Computed values

We ran TASK on r2SCAN geometries on GaAlAs2 (P-4m2) with S on 3.12% of the As sites (6.8×10²⁰ cm⁻³) (ordered alloy, periodic array of neutral dopants, at the undoped r2SCAN lattice, no spin-orbit coupling) (remark: not checked against measurements) and found that its ΔE of the lowest split CBM level (doped minus undoped) is -0.191 eV, its spectral weight of the lowest level of the split conduction band edge is 38 %, its E(2nd-lowest split CBM level, doped) − E_CBM(undoped) is -0.063 eV, its unfolding weight of the second CBM sublevel in order of increasing energy is 47 %, its change in energy on doping of the third-lowest component of the split conduction band edge is 0.098 eV and its spectral weight of level 3 (third-lowest in energy) of the split conduction band edge is 10 %. We ran DFT (PBEsol) on zinc monosulfide (F-43m) (in tension along [100], other stresses relaxed) (remark: not checked against measurements; in r2SCAN an instability sets in before the peak) and found that its engineering strain corresponding to the ideal tensile strength is 47.5 %. We ran r2SCAN meta-GGA on vacancy-mediated magnesium diffusion in niobium trialuminide (I4/mmm) (on Al's site, paired with a vacancy of Al) (remark: not checked against measurements) and found that its impurity–vacancy binding energy (positive if attractive) is -0.05 eV. When the band of the bend of SiH bonded to three Si (2 modes per cell) at the reacting site after the step BH3(g) → BH2* + H* (at two neighbouring top atoms (bare Si and bare Si)) on H/Si(111) (H-capped everywhere but the reacting site) (1.2 nm² cell) is calculated with r2SCAN+rVV10 (remark: the product may have lower forms), the intensity-weighted average harmonic wavenumber is 630 1/cm and the ω_harm (D in place of H) is 470 1/cm. When the band of the Si-N stretch of NH2 bonded to Si (mixed with the motion of the slab's own bonds; 4 modes per cell) at the reacting site before the step N-H* + SiMe3(NMe2) → N-SiMe2(NMe2)* + CH4 on β-Si3N4(0001) surface terminated with 6.0 NH2 and 6.0 NH per nm² (1.5 nm² cell) is calculated with DFT (PBEsol) (remark: not checked against measurements), the IR band intensity per simulation cell (electric field along the surface normal) is 66 km/mol. When CNH2* on Al-terminated Ni2Al3(10-11) is calculated with RPBE//rev-vdW-DF2 (remark: the same calculation in rev-vdW-DF2 missed its lab check), the energy of formation from CH4(g), NH3(g) and H2(g) is 1.65 eV. When IrH(CO)4 + HI → IrI(CO)4 + H2 (gas-phase protonolysis) is calculated with PW6B95-D3(BJ)//ωB97X-D3(BJ) (remark: the same calculation in ωB97M-V missed its lab check on transition metals' reaction enthalpies), the enthalpy of reaction at 298 K is -31.4 kJ mol⁻¹. We ran r2SCAN meta-GGA on an O atom (bonded to 4 In; 3.58 Å from the defect) at interstitial H (charge -1; as a hydroxyl; nearest metals In at 2.6 Å, In at 3.0 Å, In at 3.0 Å, In at 3.3 Å and In at 3.3 Å) in a-In-Zn-O (cation ratio In:Zn = 5:1) (remark: not checked against measurements; a learned potential made the glass; the structure isn't a minimum in HSE06; it may ionize in a larger cell; metals trap two of the electrons, and in HSE06 such forms are almost never as stable as charge +1; includes a lasting rearrangement of the glass; without the cell's charged background, about 0.2 eV higher per unit of positive charge; with the core hole its sign may differ) and found that its ΔE_B(O 1s, initial state) with respect to the pristine-film O average is 0.21 eV and its initial-state oxygen 1s core-electron binding energy minus that of the same atom without the defect is 0.19 eV.